Formula; Space group; Case; Method; Remark; Result
heavily doped BP (F-43m) with 1.56% substitution of B by C ([C] = 6.7×10²⁰ cm⁻³); -; periodic dopants in the neutral charge state, lattice vectors of the r2SCAN-relaxed undoped host, spin-orbit effects omitted; LAK on r²SCAN geometries; not checked against measurements; "spectral weight of the unfolded band at the Fermi surface 60 %; C-derived fraction of the band at the Fermi level E_F 7.2 %; band weight on replaced host atom (undoped, at FS) 0.6 %"
zinc-blende ZnSe; F-43m; interstitial Se, in its lowest form at each charge; DD-r²SCAN; not checked against measurements; "relaxation volume in charge state 0 29.2 Å³; minimum dE_f/dε over defect orientations for biaxial tensile strain in the (001) plane, charge state 0 -158 meV/%; upper bound over defect orientations of the formation energy change per unit tensile biaxial strain in the (001) plane, defect charge 0 -48 meV/%; minimum ∂E_form/∂ε over orientations, uniaxial tension along [110] with lateral relaxation, charge state 0 -80 meV/%; dE_f/dε for uniaxial stress ∥ [110] (ε > 0 in tension, q = 0, max. over orientations) -24 meV/%"
oxygen vacancy in amorphous In–Ga–Zn–O (In:Ga:Zn = 1:2:1); -; per-site values, averaged; HISS + transition-state theory with r²SCAN prefactors; "a learned potential made the glass; not checked against measurements"; common logarithm of the vacancy jump frequency in s⁻¹ over the lowest barrier, charge state +2, at 100 °C 3.8
gas-phase reaction Al(CH3)(OH)2 + H2O → Al(OH)3 + CH4; -; -; transition-state theory with Eckart tunneling on PBE0-D3(BJ)//ωB97X-D3(BJ); the same calculation in ωB97M-V missed its lab check on rates; "base-10 logarithm of the limiting high-pressure rate constant k_∞ in cm³ molecule⁻¹ s⁻¹ at 100 °C -12.7; base-10 logarithm of the limiting high-pressure rate constant k_∞ in cm³ molecule⁻¹ s⁻¹ at 200 °C -12.8; base-10 logarithm of the limiting high-pressure rate constant k_∞ in cm³ molecule⁻¹ s⁻¹ at 300 °C -12.9; base-10 logarithm of the limiting high-pressure rate constant k_∞ in cm³ molecule⁻¹ s⁻¹ at 400 °C -12.9"